r2SCAN+rVV10 run on hydrogenated amorphous carbon (a-C:H) with 36% H (modelled as C96H54), reaction C=C + HCl → C(Cl)-CH of one molecule with one C=C bond, at one 1.32 Å bond picked as typical, with the attacked C bonded to 3 C, and the double bond's other C to 1 H and 2 C at angles of 117° and 122° to the bond, with the molecule beside it, before it reacts (remark: the glass is a bond-switching model) finished: Bader effective charge of the C being attacked = 0.07 e, atoms-in-molecules charge of the double bond's other C = -0.14 e, AIM charge on the chlorine atom from the reactant molecule = -0.35 e, Bader charge of the transferred hydrogen = 0.32 e